First-principles data

According to r2SCAN, La4YSn3(100) (I4/mcm) (12.4 Å film) has a γ_surf of 0.96 J/m^2.
At the PBEsol level, substitutional Pb on the Co site (PbCo) in fct CoPt (1 in 16) (remark: doubtful) shows a net spin magnetisation per cell of 33.44 μB.